{"formula": "a single Co adatom on Ir(111) with a quarter monolayer of C", "xc": "r²SCAN+rVV10", "remark": "this method missed its lab check on metal adatoms; the added element's arrangement is assumed", "atomic adsorption energy with respect to the isolated atom (negative means binding) [eV]": -6.020}
{"formula": "a single Fe adatom on Ru(0001), with a full layer of H in fcc hollows", "xc": "rev-vdW-DF2", "remark": "the same calculation in r2SCAN+rVV10 missed its lab check on metal adatoms", "atomic adsorption energy with respect to the isolated atom (negative means binding) [eV]": -3.322}
{"formula": "nitrogen adatom on gold (111)", "xc": "PBEsol", "remark": "not checked against measurements", "atomic adsorption energy with respect to the isolated atom (negative means binding) [eV]": -3.129}
{"formula": "a single S adatom on bare NiAl(110)", "xc": "r²SCAN+rVV10", "remark": "not checked against measurements", "atomic adsorption energy with respect to the isolated atom (negative means binding) [eV]": -5.096}
{"formula": "indium adatom on tantalum (100)", "xc": "r²SCAN+rVV10", "remark": "this method missed its lab check on metal adatoms", "atomic adsorption energy with respect to the isolated atom (negative means binding) [eV]": -3.503}
{"formula": "iridium adatom on niobium (110)", "xc": "PBEsol", "remark": "the same calculation in r2SCAN+rVV10 missed its lab check on metal adatoms", "atomic adsorption energy with respect to the isolated atom (negative means binding) [eV]": -8.333}
{"formula": "Nb/InP(110) (single adatom, bare surface)", "xc": "PBEsol", "remark": "the same calculation in r2SCAN+rVV10 missed its lab check on metal adatoms; the adatom is only metastable, as it can enter the surface; the adatom is metastable, as it's lower once it enters or rearranges the surface; it lies within the top layers, so is no ordinary adatom", "atomic adsorption energy with respect to the isolated atom (negative means binding) [eV]": -5.419}
{"formula": "lone tin adatom on monolayer WSe2", "xc": "HSE06+D3(BJ)//r²SCAN+rVV10", "remark": "the same calculation in r2SCAN+rVV10 missed its lab check on metal adatoms", "atomic adsorption energy with respect to the isolated atom (negative means binding) [eV]": -1.204}
{"formula": "osmium adatom on platinum (111)", "xc": "PBEsol", "remark": "the same calculation in r2SCAN+rVV10 missed its lab check on metal adatoms", "atomic adsorption energy with respect to the isolated atom (negative means binding) [eV]": -5.976}
{"formula": "isolated Sn atom on the clean (10-10) surface of wurtzite-phase ZnO", "xc": "rev-vdW-DF2", "remark": "the same calculation in r2SCAN+rVV10 missed its lab check on metal adatoms; the adatom is metastable, as it's lower once it enters or rearranges the surface", "atomic adsorption energy with respect to the isolated atom (negative means binding) [eV]": -2.737}
{"formula": "Ni/Cu(110) (single adatom, 3% biaxial compression)", "xc": "RPBE", "remark": "the same calculation in r2SCAN+rVV10 missed its lab check on metal adatoms", "atomic adsorption energy with respect to the isolated atom (negative means binding) [eV]": -3.321}
{"formula": "a single H adatom on monolayer MoTe2", "xc": "r²SCAN+rVV10", "remark": "not checked against measurements; the program warned about an electronic state; may depend on the cell and k-mesh", "atomic adsorption energy with respect to the isolated atom (negative means binding) [eV]": -1.489}